According to PET-OMAD-S (machine-learned potential), SrAgI3Br3 (P1) (remark: doubtful: the cell and its end members may not have kept one structure) has an enthalpy of mixing ΔH_mix from the P-1 end members SrAgBr6 and SrAgI6 of -6.026 meV atom⁻¹.